Computed values

crystal; symmetry; system; functional; remark; result
4H-SiC; P6_3mc; Cd-on-C substitution (Cd_C), 4H polytype, hexagonal (h) C site, neutral, 2 unpaired electrons, 1e20 defects/cm³; PBEsol (partly with r²SCAN force constants) + T-matrix and Boltzmann transport; "the same calculation in r2SCAN missed its lab check; leaves out scattering by the defect's spin or reorientation; from a small supercell, whose images affect the defect strongly"; "average rate of phonon scattering by defects at 2 THz from bond-stiffness changes alone 0.88 ns⁻¹; average rate of phonon scattering by defects at 3 THz from bond-stiffness changes alone 6.0 ns⁻¹; average rate of phonon scattering by defects at 4 THz from bond-stiffness changes alone 77 ns⁻¹; average rate of phonon scattering by defects at 6 THz from bond-stiffness changes alone 170 ns⁻¹; average rate of phonon scattering by defects at 8 THz from bond-stiffness changes alone 180 ns⁻¹; average rate of phonon scattering by defects at 12 THz from bond-stiffness changes alone 160 ns⁻¹"
ZnInGaO4; R3m; Au-on-In substitution (Au_In), ordered model, neutral, 1e20 defects/cm³; HSE06 (partly with r²SCAN force constants) + T-matrix and Boltzmann transport; "the same calculation in r2SCAN missed its lab check; the real, disordered material conducts heat much less well"; "average rate of phonon scattering by defects at 0.5 THz from bond-stiffness changes alone 0.015 ns⁻¹; average rate of phonon scattering by defects at 1 THz from bond-stiffness changes alone 0.22 ns⁻¹; average rate of phonon scattering by defects at 1.5 THz from bond-stiffness changes alone 1.2 ns⁻¹; average rate of phonon scattering by defects at 2 THz from bond-stiffness changes alone 2.4 ns⁻¹; average rate of phonon scattering by defects at 3 THz from bond-stiffness changes alone 35 ns⁻¹; average rate of phonon scattering by defects at 4 THz from bond-stiffness changes alone 49 ns⁻¹"
ZnO; -; Co-on-Zn substitution (Co_Zn), neutral, 3 unpaired electrons, 1e20 defects/cm³; r²SCAN + T-matrix and Boltzmann transport; "this method missed its lab check; leaves out scattering by the defect's spin or reorientation; the change in the bonds probably reaches beyond the atoms calculated; the longest shear waves are probably too slow"; "average rate of phonon scattering by defects at 0.5 THz from bond-stiffness changes alone 0.0014 ns⁻¹; average rate of phonon scattering by defects at 1 THz from bond-stiffness changes alone 0.017 ns⁻¹"